{"formula": "LaCrS3", "sg": "R-3, #148", "xc": "r²SCAN", "remark": "doubtful", "effective mass of electrons [m0]": 0.63}
{"formula": "AlInSe3", "sg": "R3m", "xc": "SG4", "effective mass of electrons [m0]": 0.12}
{"formula": "MgS", "sg": "P63mc", "xc": "LDA", "effective mass of electrons [m0]": 0.24}
{"formula": "SiCl3", "sg": "R-3, #148", "xc": "PBEsol+D3", "effective mass of electrons [m0]": 1.37}